Formula, Symmetry, Case, Functional, Remark, Substitution energy E_sub [eV]
Pd₇ZnAs₂Te₂, I4/mmm, "substitutional Bi on the As site, 1 of 4 replaced", MS1, doubtful: it includes the strain energy of another functional's geometry, 0.77